Computed values

Q: What does r²SCAN give for Al$_{31}$FeO$_{48}$ (R3, rhombohedral)?
A: The crystallographic density D$_x$ is 4.03 g/cc, the formation energy ΔE$_{cp}$ relative to the most competing phases is 8 meV per atom and the E$_{coh}$ is 6.40 eV atom⁻¹.

Q: What does r²SCAN give for MnGaSn (P4/nmm)?
A: The degree of elongation of the equilibrium particle shape is 1, the particle flatness (Wulff model) is 1.08, the area fraction of the dominant facet family in the Wulff shape is 50 %, the Wulff-averaged surface energy is 0.85 J m⁻², the formation energy of a 5 nm nanoparticle is 0.048 eV atom⁻¹ and the equilibrium crystal shape (ECS) sphericity Ψ is 0.93.

Q: What does r²SCAN give for CaSb$_2$Te$_4$ (R$\bar{3}$m, rhombohedral)?
A: The E$_f$ is -0.60 eV atom⁻¹.

Task: estimate the revTPSS result for YSi$_3$ (I4/mmm, tetragonal).
Answer: calculated bandgap energy 0.00 eV

Task: estimate the r²SCAN result for a neutral nitrogen vacancy in Hf$_5$NaN$_6$ (C2/m, monoclinic).
Answer: net magnetic moment of the vacancy supercell relative to the pristine supercell 0.00 μB

Task: estimate the r²SCAN result for a neutral nitrogen vacancy in ZrHfN (P$\bar{3}$m1, trigonal) (N-rich).
Answer: defect formation energy 3.95 eV

Q: What does r²SCAN give for a ZnSnB$_2$O$_6$(0001) slab (R$\bar{3}$, rhombohedral)?
A: The surface formation energy is 0.92 J m⁻².

Q: What does the Bethe-Salpeter equation (on r²SCAN's bands) give for Hf3GeO8 (I-42m) (gap: G0W0)?
A: The S$_1$ exciton binding energy (BSE) is 0.756 eV, the splitting between the lowest singlet and the lowest bright exciton is 163 meV, the E(first non-dark singlet) − E(S$_1$) is 0.000 meV, the total oscillator strength of the lowest bright exciton is 1.67 per nm³, the lowest bright exciton oscillator strength for optimally polarised light is 5.0 per nm³ and the exciton singlet–triplet splitting is 53.5 meV.

Task: estimate the r²SCAN result for a Pd$_6$P(110) slab (P2$_1$/c, monoclinic).
Answer: surface formation energy 1.51 J m⁻²

Q: What does r²SCAN give for Ga$_2$NiSc (Cmcm, orthorhombic)?
A: The mean energy for a set of vacant lattice sites is 1.84 eV.

Q: What does r²SCAN give for spinel Sc$_2$CdS$_4$?
A: The B$_0$ is 77 GPa.

Q: What does r²SCAN give for RuMg$_2$Sc$_2$ (I4/mmm, tetragonal)?
A: The elastic shear modulus is 38 GPa and the elastic modulus (E) is 96 GPa.

Q: What does r²SCAN give for a RuSi$_{15}$B$_8$P$_8$(021) slab (C2, monoclinic) (remark: may be polar)?
A: The surface formation energy is 1.69 J m⁻².

Task: estimate the r²SCAN result for a GaSiO$_3$(112) slab (I4$_1$/a, tetragonal) (remark: may be polar).
Answer: surface formation energy 0.92 J m⁻²

Q: What does r²SCAN give for ilmenite-type cadmium metagermanate?
A: The high-frequency dielectric constant ε$_∞$ (r2SCAN) is 4.20.

Q: What does r²SCAN give for Sc$_2$S (R$\bar{3}$m, rhombohedral)?
A: The total magnetic moment per atom is 0.00 Bohr magnetons per atom.

Q: What does r²SCAN give for a ScBaCl$_5$(131) slab (C2/c, monoclinic) (another cut) (remark: perhaps lowered by a distortion)?
A: The surface formation energy is 0.13 J m⁻².

Q: What does r²SCAN give for Co$_3$Zn$_2$O$_8$ (P6$_3$mc, hexagonal)?
A: The E$_f$ is -1.29 eV atom⁻¹.

Q: What does r²SCAN give for Y16HfZr15O56 (R-3m)?
A: The calculated bandgap energy is 3.41 eV.

Task: estimate the r²SCAN result for a Ni$_2$LaP$_2$(102) slab (I4/mmm, tetragonal) (no spin).
Answer: vacuum work function 4.05 eV

Task: estimate the r²SCAN result for ZrTi5C6 (C2/m).
Answer: elastic shear modulus 183 GPa and elastic modulus (E) 442 GPa

Task: estimate the r²SCAN result for Ir$_2$Sr (Fd$\bar{3}$m, cubic).
Answer: largest site-resolved magnetic moment 0.26 μB, volume magnetization μ$_{0M}$ 0.10 T, abs(P(E$_F$)) 4 % and E(lowest non-FM order) − E(FM) 6 meV per magnetic atom

Q: What does r²SCAN give for Ni$_2$Si$_3$ (Pnma, orthorhombic)?
A: The elastic shear modulus is 72 GPa and the elastic modulus (E) is 185 GPa.

Task: estimate the r²SCAN result for Sr2InTaO6 (P21/c).
Answer: total magnetic moment per atom 0.00 Bohr magnetons per atom